Calculated properties

| compound | space group | case | theory | remark | result |
|---|---|---|---|---|---|
| cyclo[CH(CH3)CH2CH2CH2CH2] adsorbed on Si-terminated ZrSi2(021) (axes c < a < b) | - | - | rev-vdW-DF2 | - | adsorption zero-point energy difference, adsorbed minus free state -0.01 eV; adsorbate net charge from Bader charge analysis -0.08 e; work function change upon adsorption at one adsorbate per 0.92 nm² -0.32 eV; ω_max of the adsorbate (harmonic) 2992 cm⁻¹ |
| MoCl4 on the (111) surface of molybdenum | - | - | rev-vdW-DF2 | this method missed its lab check on binding energies; some starts fell apart, so it may be short-lived | harmonic free energy of adsorption at 10 Pa and 200 °C -4.23 eV; harmonic free energy of adsorption at 10 Pa and 300 °C -3.95 eV; harmonic free energy of adsorption at 10 Pa and 400 °C -3.67 eV |
| GaSb (gallium antimonide) | - | substitutional W on the Ga site, chemical potentials referenced to the elemental phases | rev-vdW-DF2 with HSE06 band edges | an unsure finite-size correction; not checked against measurements | defect formation enthalpy with the Fermi energy at midgap 4.05 eV; stable charge state q at midgap EF 1 e |
| GaAl7N8 | Cm | Cr on Ga's site, an ordered alloy | G0W0@r2SCAN + r2SCAN relaxation energies | less sure for a partly filled d or f shell; a charge may not be stable; an unsure finite-size correction; the host's gap may be too narrow; not converged with the cell's size; not checked against measurements | (3+/2+) level relative to the valence band maximum 0.27 eV |